Computed values

Task: estimate the r2SCAN result for Sr3MoN4 [Pbca, orthorhombic].
Answer: nearest-neighbour Mo–N distance 1.85 Å and nearest-neighbour Sr–N distance 2.52 Å

Q: What does r2SCAN+rVV10 give for MnPd2Te6 [C2/m, monoclinic]?
A: The nearest-neighbour Pd–Te distance is 2.67 Å and the nearest-neighbour Mn–Te distance is 2.70 Å.

Task: estimate the r2SCAN result for SrAu2GaAl [P4/nmm, tetragonal].
Answer: nearest-neighbour Au–Al distance 2.56 Å, nearest-neighbour Au–Ga distance 2.66 Å and nearest-neighbour Sr–Au distance 3.40 Å

Q: What does r2SCAN give for PrNi12B6 [Cmc2_1, orthorhombic]?
A: The nearest-neighbour Ni–B distance is 1.99 Å and the nearest-neighbour Pr–B distance is 3.04 Å.

Q: What does r2SCAN give for Hg4InBr [P-1]?
A: The closest Hg–Hg contact distance is 3.02 Å, the nearest-neighbour Hg–In distance is 3.02 Å and the nearest-neighbour In–Br distance is 3.06 Å.

Task: estimate the r2SCAN+U+rVV10 result for C10H26Cu3N4O20 [P-1, triclinic].
Answer: nearest-neighbour H–O distance 0.97 Å, nearest-neighbour H–C distance 1.08 Å, nearest-neighbour C–O distance 1.25 Å, closest N–N contact distance 1.32 Å, nearest-neighbour N–C distance 1.36 Å and nearest-neighbour N–Cu distance 1.95 Å

Q: What does r2SCAN+U give for Li2CoSn3O8 [R-3m, rhombohedral]?
A: The nearest-neighbour Li–O distance is 2.06 Å, the nearest-neighbour Sn–O distance is 2.07 Å and the nearest-neighbour Co–O distance is 2.13 Å.

Q: What does r2SCAN give for AcThPt2 [R-3m]?
A: The nearest-neighbour Th–Pt distance is 2.94 Å and the nearest-neighbour Ac–Pt distance is 3.12 Å.

Task: estimate the r2SCAN result for Ba4SrCa4 [I4/mmm, tetragonal].
Answer: closest Ca–Ca contact distance 4.08 Å and nearest-neighbour Ba–Sr distance 4.11 Å

Task: estimate the r2SCAN result for Na3NiMn3S8 [R-3m].
Answer: nearest-neighbour Ni–S distance 2.36 Å, nearest-neighbour Mn–S distance 2.40 Å and nearest-neighbour Na–S distance 2.81 Å

Task: estimate the r2SCAN result for Sc4Pd2CuGa [R-3m].
Answer: nearest-neighbour Sc–Cu distance 2.79 Å, nearest-neighbour Sc–Pd distance 2.81 Å and nearest-neighbour Sc–Ga distance 2.88 Å

Q: What does r2SCAN+rVV10 give for C11H16O5 [P-1, triclinic]?
A: The nearest-neighbour C–H distance is 1.09 Å and the nearest-neighbour C–O distance is 1.21 Å.